When Ba4PdPtI2 (P2/m, no. 10) is calculated with r²SCAN+rVV10, the Ba–Pt nearest-neighbor distance is 3.13 Å, the Ba–Pd nearest-neighbor distance is 3.16 Å and the Ba–I nearest-neighbor distance is 3.65 Å.